crystal & space group & case & method & remark & result \\
\hline
La8As3PSe4 & R-3m & - & BEEF-vdW & - & D(E) averaged from about 0.4 eV below to about 0.4 eV above E$_{F}$ 0.520 states/eV per atom \\
L12 Pt$_{3}$In & Pm$\bar{3}$m & iron at the indium position, 1-in-8 replacement & r2SCAN+rVV10 & - & D(E) averaged from about 0.4 eV below to about 0.4 eV above E$_{F}$ 0.642 states/eV per atom; spin polarization around the Fermi energy 1.26 %; largest single-site spin moment (m$_{max}$) 3.657 μ_B \\
Sc$_{4}$RuInGa$_{2}$ & R$\bar{3}$m & neutral ruthenium vacancy, 32-atom simulation cell & DFT (r2SCAN) & - & D(E) averaged from about 0.4 eV below to about 0.4 eV above E$_{F}$ 0.433 states/eV per atom \\
ordered CdS$_{0.2}$Te$_{0.2}$Se$_{0.6}$ & Cm & - & DFT (PBEsol) & - & D(E) averaged from about 0.4 eV below to about 0.4 eV above E$_{F}$ 0.246 states/eV per atom \\
triniobium octabromide & - & nanosheet & DFT (PBEsol) & - & D(E) averaged from about 0.4 eV below to about 0.4 eV above E$_{F}$ 0.258 states/eV per atom \\
Co$_{3}$PdNi$_{4}$ & Pmm2 & copper at the palladium position, 1-in-4 replacement & DFT (r2SCAN) & - & D(E) averaged from about 0.4 eV below to about 0.4 eV above E$_{F}$ 0.973 states/eV per atom; spin polarization around the Fermi energy -72.20 %; cell spin magnetic moment 35.1 μ_B; largest single-site spin moment (m$_{max}$) 2.038 μ_B \\
δ-tungsten mononitride & P$\bar{6}$m2 & cobalt at the tungsten position, 1-in-18 replacement & DFT (PBEsol) & - & D(E) averaged from about 0.4 eV below to about 0.4 eV above E$_{F}$ 0.447 states/eV per atom \\
Hf$_{6}$VAs$_{2}$ & P31m & - & DFT-LDA & - & D(E) averaged from about 0.4 eV below to about 0.4 eV above E$_{F}$ 0.771 states/eV per atom \\
NiIn$_{4}$ & R$\bar{3}$m & zinc at the indium position (12-fold site), 1-in-28 replacement & DFT (PBEsol) & - & D(E) averaged from about 0.4 eV below to about 0.4 eV above E$_{F}$ 0.447 states/eV per atom \\
V5Si3 & P63/mcm & Fe substituting for V (8-fold site), 1 in 20 & DFT (r2SCAN) & - & D(E) averaged from about 0.4 eV below to about 0.4 eV above E$_{F}$ 0.730 states/eV per atom; spin polarization around the Fermi energy 12.79 %; cell spin magnetic moment 10.33 μ_B; largest single-site spin moment (m$_{max}$) 1.946 μ_B \\
Y$_{8}$GeSe$_{3}$S$_{3}$ & R$\bar{3}$m & neutral yttrium vacancy (5-fold site), 30-atom simulation cell & hybrid DFT (HSE06) & - & D(E) averaged from about 0.4 eV below to about 0.4 eV above E$_{F}$ 0.339 states/eV per atom \\
Mg3ScPt12 & P4/mmm & neutral Sc-on-Mg antisite (site 2 of 2), 32-atom cell & DFT (PBEsol) & - & D(E) averaged from about 0.4 eV below to about 0.4 eV above E$_{F}$ 0.721 states/eV per atom \\
TaMnIrRh & I$\bar{4}$m2 & neutral rhodium-on-iridium antisite defect, 32-atom simulation cell & DFT (PBEsol) & - & D(E) averaged from about 0.4 eV below to about 0.4 eV above E$_{F}$ 0.850 states/eV per atom; cell spin magnetic moment 0.000 μ_B; largest single-site spin moment (m$_{max}$) 2.747 μ_B \\
YCo$_{2}$P$_{2}$ & P$\bar{3}$m1 & - & DFT-LDA & - & D(E) averaged from about 0.4 eV below to about 0.4 eV above E$_{F}$ 0.684 states/eV per atom \\
MgZnFe$_{2}$Pd$_{12}$ & I4/mmm & - & DFT (PBEsol) & - & D(E) averaged from about 0.4 eV below to about 0.4 eV above E$_{F}$ 0.874 states/eV per atom; spin polarization around the Fermi energy -12.68 %; largest single-site spin moment (m$_{max}$) 3.182 μ_B; energy relative to the composition-weighted average of MgFePd$_{6}$ and ZnFePd$_{6}$ in their P4/mmm forms 1.285 meV atom⁻¹ \\
MgNi9Sb2 & P4/mmm & - & DFT (PBEsol) & - & D(E) averaged from about 0.4 eV below to about 0.4 eV above E$_{F}$ 0.836 states/eV per atom; spin polarization around the Fermi energy -5.70 %; largest single-site spin moment (m$_{max}$) 0.146 μ_B \\
Nb$_{3}$W$_{3}$Mo & Cm & - & DFT (r2SCAN) & - & D(E) averaged from about 0.4 eV below to about 0.4 eV above E$_{F}$ 0.599 states/eV per atom \\
Zr$_{2}$InN & P2$_{1}$/m & - & DFT (PBEsol) & - & D(E) averaged from about 0.4 eV below to about 0.4 eV above E$_{F}$ 0.517 states/eV per atom \\
Ba2GaSn6 & Fm-3m & Ge substituting for Ga, 1 in 4 & DFT (PBEsol) & - & D(E) averaged from about 0.4 eV below to about 0.4 eV above E$_{F}$ 0.521 states/eV per atom \\
Lu$_{4}$Ru$_{7}$Ge$_{6}$ & Im$\bar{3}$m & - & DFT (PBEsol) & - & D(E) averaged from about 0.4 eV below to about 0.4 eV above E$_{F}$ 0.750 states/eV per atom \\
Ta$_{3}$AlC$_{2}$ & P6$_{3}$/mmc & titanium at the tantalum position (3-fold site), 1-in-24 replacement & DFT (PBEsol) & - & D(E) averaged from about 0.4 eV below to about 0.4 eV above E$_{F}$ 0.237 states/eV per atom \\
NiAuSn$_{6}$ & C2/m & arsenic at the tin position (site 3 of 4), 1-in-24 replacement & DFT (r2SCAN) & - & D(E) averaged from about 0.4 eV below to about 0.4 eV above E$_{F}$ 0.449 states/eV per atom \\
La3Ru2 & R-3c & neutral Ar interstitial, 30-atom cell & DFT (r2SCAN) & doubtful: the cells may differ in a second way, such as a distortion that only some of them made, so their differences needn't come from the stated change & D(E) averaged from about 0.4 eV below to about 0.4 eV above E$_{F}$ 0.561 states/eV per atom \\
Ti$_{2}$RuAl$_{3}$ & P6$_{3}$/mmc & neutral hydrogen interstitial, 36-atom simulation cell & hybrid DFT (HSE06) & - & D(E) averaged from about 0.4 eV below to about 0.4 eV above E$_{F}$ 0.565 states/eV per atom \\